Task: estimate the MACE-MPA-0+D3(BJ) (machine-learned potential) result for a sheet of BiSb3SeSTe4.
Answer: enthalpy of mixing from the two-dimensional end members BiSb3Se2Te4 and BiSb3S2Te4 of the same structure type 0.697 meV atom⁻¹

Task: estimate the GGA-PBE result for ZrSnN2Cl2 in C2/m, No. 12.
Answer: hole effective mass m_h* harmonically averaged over directions 1.581 mₑ

Q: What does HSE06@PBE give for a sheet of InGaSSe in R3m, No. 160 (4 layers thick) (remark: doubtful)?
A: The ionization potential is 4.93 eV.

Task: estimate the HSE result for a sheet of CuInTe2 in P-4m2 (3 layers).
Answer: ionization potential 4.84 eV

Task: estimate the MACE-MPA-0 (machine-learned potential) result for a (11-20) slab of Ti4C3N in R-3m, No. 166 (7.6 Å slab).
Answer: surface energy per unit area 3.27 J/m²

Q: What does Tersoff (force field) give for a neutral Ge vacancy in diamond-cubic Ge in Fd-3m (32-atom cell, from the pure elements)?
A: The E_f is 3.60 eV.
In the lab, Ge (Fd-3m) shows a vacancy formation energy of 192.9 kJ/mol.

Task: estimate the GGA-PBE result for a neutral Ir-site vacancy (VIr) (8-fold site) in Mg2Ir4GaSb in R-3m, No. 166 (cell size N_atoms = 32) (remark: doubtful).
Answer: N(E) within ~0.4 eV of E_F 0.328 states/eV per atom

Task: estimate the GGA-PBEsol result for a (110) slab of YSc4N5 in I4/m, No. 87 (5.1 Å slab).
Answer: CBM depth below vacuum 2.84 eV

Task: estimate the GGA-PBE result for a (110) slab of Pb5S2Se3 in C2/m, No. 12 (8.2 Å slab).
Answer: surface energy per unit area 0.31 J/m²

Task: estimate the revPBE+D3(BJ) result for a (11-20) slab of InGaN2 in P3m1, No. 156 (5.0 Å slab).
Answer: ionization potential 5.12 eV

Q: What does PET-OMat-S (machine-learned potential) give for a (11-20) slab of ScInN2 in R-3m, No. 166 (6.6 Å slab)?
A: The surface energy per unit area is 1.80 J/m².

Q: What does PBE+D3(BJ) give for As incorporated on the Se sublattice (AsSe) (site 2 of 3) in Ti2SSe3 in P3m1, No. 156 (1-in-12 replacement)?
A: The unit cell dimension a is 3.441 Å, the lattice parameter c is 11.50 Å, the mean dopant–neighbour distance over the 3 closest atoms is 2.555 Å and the per-atom volume change ΔV/V_0 is -1.085 %.

Task: estimate the GGA-PBE result for covellite CuS in P63/mmc.
Answer: N(E) within ~0.4 eV of E_F 0.300 states/eV per atom

Q: What does HSE03 give for a (110) slab of TiPdSi in F-43m, No. 216 (4.1 Å slab) (remark: doubtful: the step to a band edge, which was taken from another method's bands, may not hold here)?
A: The ionization potential is 4.34 eV.

Task: estimate the r²SCAN result for Sb substituting for Zn (site 2 of 5) in Zn5STe4 in R3m (1 in 20).
Answer: substitution energy 2.22 eV

Q: What does GGA-PBEsol give for N incorporated on the C sublattice (NC) (site 5 of 8) in 24R-silicon carbide (with 4.17% nitrogen)?
A: The theoretical ε(lowest unoccupied) − ε(highest occupied) is 0.000 eV.